{"compound": "tetragonal CoPt4Ni3", "space_group": "I4/mmm", "method": "PBEsol", "bulk modulus K [GPa]": 252}
{"compound": "tetragonal Co4Ga3Sn", "space_group": "P4/mmm", "method": "PET-OMat-S (machine-learned potential)", "bulk modulus K [GPa]": 153}